{"formula": "MnRh2Al3", "sg": "P4/mmm", "xc": "DFT-HSE06", "remark": "doubtful", "elastic constant C44 [GPa]": 112.8, "Poisson's ratio (Hill average)": 0.227, "longitudinal speed of sound in a polycrystal [km/s]": 6.242, "transverse speed of sound in a polycrystal [km/s]": 3.708, "elastic Debye temperature [K]": 511.4}
{"formula": "Zr₃Sn", "sg": "Pmmn", "measured": "Zr3Sn (A15, Pm-3n): band gap = 0 eV (a metal, no gap)", "xc": "HSEsol", "theoretical band gap [eV]": 0.00}
{"formula": "Y₂Pt₂Sn", "sg": "Immm", "xc": "SOGGA", "remark": "doubtful: it includes the strain energy of another functional's geometry", "formation energy [eV per atom]": -1.07}
{"formula": "Ti4Ru3Al", "sg": "Pmmm", "xc": "HSE12s+SOC", "theoretical band gap [eV]": 0.00}